Calculations on (Be, W) co-doped TiO2 in the α-PbO2 structure (1 Be and 1 W on Ti sites per 16 f.u.) (lowest-energy config. found, stress σ = 0, s.g. P1) with r2SCAN+rVV10 (remark: not checked against measurements; the α-PbO2-type cell is partly reconstructed; the α-PbO2-type cell's phonons weren't tested) yield a mean bond length of Ti of 1.938 Å, an effective coordination number of Ti of 5.5, a mean bond length of W of 1.890 Å, an effective coordination number of W of 5.5, a mean bond length of Be of 1.647 Å and an effective coordination number of Be of 3.7.

With r2SCAN+rVV10, we obtain for TiO2 in the anatase structure with Ti-site substitution of 1 C per 16 f.u. (P1, fully optimized at zero pressure) (remark: not checked against measurements) a mean bond length of Ti of 1.933 Å, a shortest bond of Ti of 1.759 Å, an effective coordination number of Ti of 5.6, a largest displacement of Ti from its ideal site of 0.19 Å, a mean bond length of C of 1.283 Å and a shortest bond of C of 1.253 Å.

Calculations on anatase TiO2 with 1 Nd for Ti and 1 F for O in 16 formula units (lowest arrangement found, stress-free, space group P1) with r2SCAN+rVV10 (remark: not checked against measurements) yield a mean bond length of Ti of 1.941 Å, a shortest bond of Ti of 1.805 Å, an effective coordination number of Ti of 5.8, a largest displacement of Ti from its ideal site of 0.25 Å, a mean bond length of Nd of 2.282 Å and a shortest bond of Nd of 2.195 Å.

Calculations on (Mg, Sb) co-doped TiO2 in the α-PbO2 structure (2 Mg and 4 Sb on Ti sites per 12 f.u.) (lowest-energy config. found, stress σ = 0, s.g. P1) with r2SCAN+rVV10 (remark: not checked against measurements; the α-PbO2-type cell's phonons weren't tested) yield a mean bond length of Ti of 1.935 Å, an effective coordination number of Ti of 5.3, a mean bond length of Mg of 2.062 Å, an effective coordination number of Mg of 5.9, a mean bond length of Sb of 1.983 Å and an effective coordination number of Sb of 6.